First-principles data

crystal & space group & functional & result \\
\hline
Tl2DyGaI6 & R3 & r2SCAN+rVV10 & hole eff. mass (ab plane) 0.66 m₀; hole eff. mass (c direction) 2.1 m₀ \\
Sr3La4O9 & R3 & r2SCAN & hole eff. mass (ab plane) 3.0 m₀; hole eff. mass (c direction) 5.2 m₀ \\
CeErTe3 & Cmcm & r2SCAN+rVV10 & hole eff. mass (c direction) 0.27 m₀; hole effective mass along [010] 0.76 m₀; m*h,a 0.87 m₀ \\
AlPSe4 & P222 & r2SCAN+rVV10 & m*h,a 0.87 m₀; hole effective mass along [010] 2.0 m₀; hole eff. mass (c direction) 2.7 m₀ \\
C19H14FN3O3 & P-1 & r2SCAN+rVV10 & effective hole mass mh parallel to [111] 11 m₀; mh at 18° to [100] 19 m₀; hole effective mass along a direction 7° from [01−1] 38 m₀ \\
AuAsO4 & C2/c & r2SCAN & mh at 36° to [100] 1.5 m₀; valence-band hole effective mass at an angle of 36° to the reciprocal axis c* 2.9 m₀; hole effective mass along [010] 14 m₀ \\
TlHIBr & R3m & r2SCAN+rVV10 & hole eff. mass (ab plane) 3.1 m₀; hole eff. mass (c direction) 2.1 m₀ \\
TlCdCl2F & P21/m & r2SCAN+rVV10 & mh at 6° to [100] 1.5 m₀; hole effective mass along [010] 2.5 m₀; valence-band hole effective mass at an angle of 6° to the reciprocal axis c* 8.2 m₀ \\